Computed values

Formula  Space group  Theory  Formation energy [eV/atom]
Ca2Pt2Zn  Immm, No. 71  vdW-DF3-opt2  -0.9